Simulation summary

Ca$_{3}$IrO$_{6}$ (P2$_{1}$/c) / r²SCAN / mean atomic volume 12.8 Å³ per atom
Li$_{7}$Ti$_{12}$NbO$_{30}$ (R3) / r2SCANh / net spin moment 0.00 Bohr magnetons per atom